DFT results

We ran DFT-HSE06 on the (110) surface of ordered In0.875Al0.125P (F-43m, No. 216) (outermost layer P, subsurface In4P2, from the bulk band edges) and found that its electron affinity (EA) is 3.93 eV.